Calculated properties

Compound & Space group & Functional & Remark & ΔEf [eV/atom] & experiment \\
\hline
AlInN2 & R-3m & MACE-MPA-0 (machine-learned potential) & - & -0.38 & - \\
Sr₂TiSnO₆ (strontium titanium tin oxide) & P4/mmm, no. 123 & PBE & - & -2.59 & - \\
GeHf₂O₈Zr & P2, no. 3 & revTPSS & doubtful: it includes the strain energy of another functional's geometry & -2.99 & - \\
Sr2AlTaTe6 & C2/m & PBEsol & - & -0.67 & - \\
Al₅As₂P₃ & R3m, no. 160 & r²SCAN & doubtful: it includes the strain energy of another functional's geometry & -0.69 & - \\
Zr₄MnP (zirconium manganese phosphide) & P4/mcc, no. 124 & PBE & - & -0.51 & - \\
Cd2SeTe & C2 & PBE+D3 & - & -0.46 & - \\
tantalum pentoxide & Cm, no. 8 & BLYP & - & -3.00 & Ta2O5 (phase not stated): formation enthalpy = -2090 kJ/mol, or -3.09 eV/atom (298 K) \\